Computed values

ScBr₂I (space group C2/m, #12); HSE06+D3; calculated smallest direct gap 3.867 eV
ordered ScSe₀.₈S₀.₂ (space group I4/m, #87), (100) surface, 8.5 Å slab; r2SCAN; E_surf 0.8 J/m2
HfZrCu3 (space group Cmcm); PET-MAD-S 1.6 (machine-learned potential); bulk modulus B 119 GPa
FeMn (space group P3̄m1, #164); PBEsol; near-Fermi-level density of states (DOS, window half-width ≈ 0.2 eV) 1.180 states/eV per atom; mean magnitude of the group velocity on the Fermi surface 3.118 10⁵ m/s
Mo₃V₂HfSi₃ (space group Amm2, #38); PBEsol; V/N 15 A^3/atom
Pt₃Hf₂Mg₂ (space group R3̄m, #166), Ta substitutional on Hf (Ta_Hf), sublattice concentration 1/8; PET-OMat-S (machine-learned potential); substitutional energy 1.5 eV
strontium dialuminate (space group C2/c, #15), Ca substitutional on Sr (Ca_Sr), sublattice concentration 1/4; r²SCAN+D3(BJ) (remark: doubtful: it includes the strain energy of another functional's geometry); substitutional energy 0.2 eV
AuLaS₂ (space group Pnnm, #58), Te substitutional on S (Te_S), sublattice concentration 1/16; PET-MAD-S 1.6 (machine-learned potential); substitutional energy 1.1 eV
Ru₂HfGe (space group Fm3̄m, #225), (110) surface, 8.8 Å slab; HSE06; near-Fermi-level density of states (DOS, window half-width ≈ 0.2 eV) 0.291 states/eV per atom
Ag3Cu4 (space group Cm), (010) surface, 6.9 Å film; HSE06; near-Fermi-level density of states (DOS, window half-width ≈ 0.2 eV) 0.225 states/eV per atom
IrCa₄O₆ (space group R3̄c, #167), C substitutional on O (C_O), sublattice concentration 1/24; r²SCAN+rVV10; net spin magnetization integrated over the cell 2 μB; max. atomic spin moment ms 0.464 μB
ordered Ba₀.₅Sr₀.₅F (space group R3̄m, #166); r²SCAN+SOC; near-Fermi-level density of states (DOS, window half-width ≈ 0.2 eV) 0.259 states/eV per atom; mean magnitude of the group velocity on the Fermi surface 2.885 10⁵ m/s
AlPd₄Mg₃ (space group I4/mmm, #139), neutral Pd-on-Mg antisite (Pd_Mg) (14-fold site), 32-atom supercell, referenced to the pure elements; optB86b-vdW (remark: doubtful: it includes the strain energy of another functional's geometry); ΔEf 0.7 eV
Ca2BiAsO6 (space group Cmc21), Zr substituting for Bi, 1 in 4; PBEsol; net spin magnetization integrated over the cell 1 μB; max. atomic spin moment ms 0.244 μB
MgCa₅ (space group P4/mmm, #123), neutral Mg monovacancy (V_Mg), 24 atoms/cell; HSE06; near-Fermi-level density of states (DOS, window half-width ≈ 0.4 eV) 0.852 states/eV per atom
MgSc2Zn (space group Fm-3m), Li substituting for Zn, 1 in 8; TM; near-Fermi-level density of states (DOS, window half-width ≈ 0.4 eV) 0.959 states/eV per atom